Calculated properties

Task: estimate the DFT-PBEsol result for As substituting for Se in HfSeH2 (R3m) (1 in 16).
Answer: calculated widest band gap in the vicinity of the Fermi level 0.241 eV and calculated energy separation between the highest filled and lowest empty states 0.000 eV

Task: estimate the DFT (r2SCAN) result for the (11-20) surface of ilmenite NiTiO3 (R-3) (7.5 Å film) (remark: not the ground state).
Answer: ionization potential 6.49 eV

Q: What does hybrid DFT (HSE06) give for V substituting for Ti in D019 Ti3In (P63/mmc) (1 in 18)?
A: The density of states N(E) averaged over approximately E<sub>F</sub> ± 0.4 eV is 0.643 states/eV per atom.

Q: What does r2SCAN+rVV10 give for rhombohedral MgZr<sub>2</sub>N (R3m, no. 160)?
A: The ΔE<sub>f</sub> is -1.00 eV/atom.